{"formula": "HZO", "sg": "Pc, no. 7", "case": "zirconium-site vacancy paired with an oxygen-site vacancy (V_{Zr}–V_{O}), on the O site with 1 Hf + 2 Zr neighbours at a mean 2.11 Å, net spin 1 μB at charge -1 and 0 μB at charge -2", "xc": "hybrid DFT (HSE06)", "remark": "one charge is never the lowest (negative U); the carrier changes its orbital on the way; the host also self-traps holes; from an extrapolated curve; such barriers missed their lab check, and real ones can be far lower", "classical barrier to hole trapping by the defect in charge state -2, from configuration-coordinate curves [eV]": 0.00}
{"formula": "rutile SnO2", "sg": "P42/mnm", "case": "Mn on Sn's site, net spin 3 μB at charge 0 and 4 μB at charge -1", "xc": "DFT (r2SCAN)", "remark": "one charge would lose its carrier to a band; such barriers missed their lab check, and real ones can be far lower", "Eb,n (classical, CC diagram, q = 0 before capture) [eV]": 0.46, "classical barrier to hole trapping by the defect in charge state -1, from configuration-coordinate curves [eV]": 0.41}
{"formula": "cadmium telluride", "case": "cadmium-site germanium (Ge_{Cd}), net spin 0 μB at charge +2 and 1 μB at charge +1", "xc": "DFT (r2SCAN)", "remark": "from an extrapolated curve; such barriers missed their lab check, and real ones can be far lower", "Eb,n (classical, CC diagram, q = +2 before capture) [eV]": 0.29}
{"formula": "monoclinic hafnia", "case": "oxygen-site vacancy paired with hafnium-site tungsten (V_{O}–W_{Hf}), on the O site with 3 Hf neighbours at a mean 2.08 Å, net spin 2 μB at charge +2 and 1 μB at charge +1, in a metastable form at charge +2 and +1", "xc": "DD-r2SCAN", "remark": "such barriers missed their lab check, and real ones can be far lower", "Eb,n (classical, CC diagram, q = +2 before capture) [eV]": 0.76, "ΔEb for e⁻ capture (Marcus), initial charge state +2 [eV]": 0.77}
{"formula": "quartz (silica)", "sg": "P3221, no. 154", "case": "boron interstitial defect (B_{i}), net spin 1 μB at charge 0 and 0 μB at charge -1, in a metastable form at charge -1", "xc": "DD-r2SCAN", "remark": "one charge is never the lowest (negative U); a lower electronic state was found; one vibration describes it poorly; such barriers missed their lab check, and real ones can be far lower", "Eb,n (classical, CC diagram, q = 0 before capture) [eV]": 0.08, "ΔEb for e⁻ capture (Marcus), initial charge state 0 [eV]": 0.00}
{"formula": "4H-silicon carbide", "sg": "P63mc, no. 186", "case": "silicon-site phosphorus paired with carbon-site phosphorus (P_{Si}–P_{C}), on the hexagonal site of C and the quasi-cubic site of Si, net spin 0 μB at charge +2 and 1 μB at charge +1", "xc": "HISS", "remark": "one charge is never the lowest (negative U); the pair isn't bound at some charges; such barriers missed their lab check, and real ones can be far lower", "classical barrier to hole trapping by the defect in charge state +1, from configuration-coordinate curves [eV]": 1.27}
{"formula": "IGZO", "sg": "P2/m, no. 10", "case": "fluorine interstitial defect paired with zinc-site magnesium (F_{i}–Mg_{Zn}), with its cations ordered, net spin 1 μB at charge 0 and 0 μB at charge -1", "xc": "DFT (r2SCAN)", "remark": "the same atoms are lower as another defect; such barriers missed their lab check, and real ones can be far lower", "Eb,n (classical, CC diagram, q = 0 before capture) [eV]": 0.72}
{"formula": "zinc-blende GaAs", "sg": "F-43m", "case": "Mo on Ga's site, net spin 2 μB at charge +1 and 1 μB at charge 0", "xc": "DD-r2SCAN", "remark": "the spin is unsure; such barriers missed their lab check, and real ones can be far lower", "Eb,n (classical, CC diagram, q = +1 before capture) [eV]": 0.52, "ΔEb for e⁻ capture (Marcus), initial charge state +1 [eV]": 0.55, "hole capture barrier from Marcus theory (initial charge state 0) [eV]": 2.30}
{"formula": "diamond cubic Si", "sg": "Fd-3m", "case": "Pt on Si's site next to S on Si's site, net spin 0 μB at charge +2 and 1 μB at charge +1", "xc": "HISS", "remark": "from an extrapolated curve; such barriers missed their lab check, and real ones can be far lower", "Eb,n (classical, CC diagram, q = +2 before capture) [eV]": 1.42}
{"formula": "tetragonal STO", "sg": "I4/mcm, no. 140", "case": "titanium-site cobalt (Co_{Ti}), net spin 1 μB at charge 0 and 2 μB at charge -1, in a metastable form at charge -1", "xc": "HISS", "remark": "the spin is unsure; a lower electronic state was found; depends on the cell's size; may include a distortion of the host itself; from an extrapolated curve; such barriers missed their lab check, and real ones can be far lower", "Eb,n (classical, CC diagram, q = 0 before capture) [eV]": 0.33}
{"formula": "gallium nitride", "case": "gallium-site magnesium paired with gallium-site lithium (Mg_{Ga}–Li_{Ga}), net spin 2 μB at charge -1 and 1 μB at charge -2", "xc": "hybrid DFT (HSE06)", "remark": "the pair isn't bound at some charges; from an extrapolated curve; such barriers missed their lab check, and real ones can be far lower", "Eb,n (classical, CC diagram, q = -1 before capture) [eV]": 0.67, "ΔEb for e⁻ capture (Marcus), initial charge state -1 [eV]": 0.94, "classical barrier to hole trapping by the defect in charge state -2, from configuration-coordinate curves [eV]": 0.12, "hole capture barrier from Marcus theory (initial charge state -2) [eV]": 0.04}
{"formula": "β-gallium(III) oxide", "sg": "C2/m, no. 12", "case": "oxygen-site selenium (Se_{O}), on the O site with 3 Ga neighbours at a mean 1.91 Å, net spin 0 μB at charge +2 and 1 μB at charge +1", "xc": "HISS", "remark": "a lower electronic state was found; one charge is never the lowest (negative U); one vibration describes it poorly; the host also self-traps holes; such barriers missed their lab check, and real ones can be far lower", "classical barrier to hole trapping by the defect in charge state +1, from configuration-coordinate curves [eV]": 0.01, "hole capture barrier from Marcus theory (initial charge state +1) [eV]": 0.00}
{"formula": "MgO", "sg": "Fm-3m", "case": "Ge on Mg's site, net spin 0 μB at charge +2 and 1 μB at charge +1", "xc": "hybrid DFT (HSE06)", "remark": "one charge is never the lowest (negative U); from an extrapolated curve; such barriers missed their lab check, and real ones can be far lower", "Eb,n (classical, CC diagram, q = +2 before capture) [eV]": 0.00, "ΔEb for e⁻ capture (Marcus), initial charge state +2 [eV]": 0.00, "hole capture barrier from Marcus theory (initial charge state +1) [eV]": 0.82}
{"formula": "cubic indium(III) oxide", "case": "indium-site vacancy paired with indium-site gallium (V_{In}–Ga_{In}), on the In site with 6 O neighbours at a mean 2.19 Å and the In site with 6 O neighbours at a mean 2.19 Å, net spin 0 μB at charge -1 and 1 μB at charge -2, in a metastable form at charge -1", "xc": "HISS", "remark": "a lower electronic state was found; one charge is never the lowest (negative U); one vibration describes it poorly; the host also self-traps holes; such barriers missed their lab check, and real ones can be far lower", "classical barrier to hole trapping by the defect in charge state -2, from configuration-coordinate curves [eV]": 0.27}
{"formula": "m-zirconium dioxide", "case": "oxygen-site arsenic (As_{O}), on the O site with 3 Zr neighbours at a mean 2.09 Å, net spin 0 μB at charge +5 and 1 μB at charge +4, in a metastable form at charge +4", "xc": "DD-r2SCAN", "remark": "it has rearranged away from the named sites; one charge is never the lowest (negative U); from an extrapolated curve; such barriers missed their lab check, and real ones can be far lower", "Eb,n (classical, CC diagram, q = +5 before capture) [eV]": 1.05}
{"formula": "aluminum arsenide", "case": "arsenic-site vacancy (V_{As}), net spin 1 μB at charge 0 and 0 μB at charge -1", "xc": "DD-r2SCAN", "remark": "one charge is never the lowest (negative U); such barriers missed their lab check, and real ones can be far lower", "Eb,n (classical, CC diagram, q = 0 before capture) [eV]": 0.05, "ΔEb for e⁻ capture (Marcus), initial charge state 0 [eV]": 0.06, "hole capture barrier from Marcus theory (initial charge state -1) [eV]": 0.33}
{"formula": "corundum (aluminum oxide)", "case": "copper interstitial defect (Cu_{i}), net spin 1 μB at charge +2 and 0 μB at charge +1", "xc": "DD-r2SCAN", "remark": "from an extrapolated curve; such barriers missed their lab check, and real ones can be far lower", "classical barrier to hole trapping by the defect in charge state +1, from configuration-coordinate curves [eV]": 1.12}
{"formula": "anatase titanium dioxide", "case": "titanium-site bismuth (Bi_{Ti}), net spin 0 μB at charge +1 and 1 μB at charge 0", "xc": "DD-r2SCAN", "remark": "one charge is never the lowest (negative U); such barriers missed their lab check, and real ones can be far lower", "Eb,n (classical, CC diagram, q = +1 before capture) [eV]": 0.00, "ΔEb for e⁻ capture (Marcus), initial charge state +1 [eV]": 0.00}
{"formula": "zinc-blende ZnSe", "sg": "F-43m", "case": "Sn on Zn's site, net spin 1 μB at charge +1 and 0 μB at charge 0", "xc": "DD-r2SCAN", "remark": "from an extrapolated curve; such barriers missed their lab check, and real ones can be far lower", "Eb,n (classical, CC diagram, q = +1 before capture) [eV]": 0.30}
{"formula": "aluminum nitride", "case": "nitrogen-site vacancy paired with aluminum-site calcium (V_{N}–Ca_{Al}), net spin 1 μB at charge +1 and 0 μB at charge 0", "xc": "DFT (r2SCAN)", "remark": "such barriers missed their lab check, and real ones can be far lower", "Eb,n (classical, CC diagram, q = +1 before capture) [eV]": 2.41, "ΔEb for e⁻ capture (Marcus), initial charge state +1 [eV]": 1.24, "hole capture barrier from Marcus theory (initial charge state 0) [eV]": 0.00}
{"formula": "beta-silicon nitride", "case": "hydrogen interstitial defect paired with nitrogen-site carbon (H_{i}–C_{N}), on the N site with 3 Si neighbours at a mean 1.74 Å, net spin 1 μB at charge -1 and 0 μB at charge -2, in a metastable form at charge -2", "xc": "hybrid DFT (HSE06)", "remark": "one charge is never the lowest (negative U); the pair isn't bound at some charges; from an extrapolated curve; such barriers missed their lab check, and real ones can be far lower", "classical barrier to hole trapping by the defect in charge state -2, from configuration-coordinate curves [eV]": 2.42}
{"formula": "zirconium silicate", "sg": "I41/amd, no. 141", "case": "oxygen-site vacancy (V_{O}), net spin 0 μB at charge +2 and 1 μB at charge +1", "xc": "DD-r2SCAN", "remark": "one charge is never the lowest (negative U); one vibration describes it poorly; such barriers missed their lab check, and real ones can be far lower", "classical barrier to hole trapping by the defect in charge state +1, from configuration-coordinate curves [eV]": 0.75, "hole capture barrier from Marcus theory (initial charge state +1) [eV]": 0.47}
{"formula": "zinc-blende InP", "sg": "F-43m", "case": "In on P's site, net spin 1 μB at charge -1 and 0 μB at charge -2", "xc": "DFT (r2SCAN)", "remark": "one charge would lose its carrier to a band; from an extrapolated curve; such barriers missed their lab check, and real ones can be far lower", "classical barrier to hole trapping by the defect in charge state -2, from configuration-coordinate curves [eV]": 1.07}
{"formula": "bixbyite scandia", "case": "scandium-site vacancy (V_{Sc}), on the Sc site with 6 O neighbours at a mean 2.12 Å, net spin 0 μB at charge +1 and 1 μB at charge 0", "xc": "HISS", "remark": "the spin is unsure; may be a broken-symmetry spin state; from an extrapolated curve; such barriers missed their lab check, and real ones can be far lower", "classical barrier to hole trapping by the defect in charge state 0, from configuration-coordinate curves [eV]": 0.00}